DFT results

When AlIn2PAs2 (I-4m2, No. 119) is calculated with DFT (LDA), the hole mass (harmonic mean over directions) is 0.109 m_e, the shear modulus (Hill average) is 34.50 GPa, the Young's modulus (Hill average) is 88.52 GPa, the elastic constant C11 is 121.7 GPa and the elastic constant C12 is 30.29 GPa.
When unstrained InTe (tetragonal, I4/mcm) is measured, the electron mass is 0.09 m_e. We ran PBE+D3(BJ) on InTe (P-6m2) (-0.75% biaxial strain in the (0001) plane) and found that its mean electron effective mass is 0.06 m_e.